Computed values

At the MACE-MPA-0+D3(BJ) (machine-learned potential) level, strontium bismuth selenide (Sr3Bi2Se6) [R-3m, #166] (uniaxial [1-100] strain of -1.5%) shows a volume of 29.2 Å³/atom.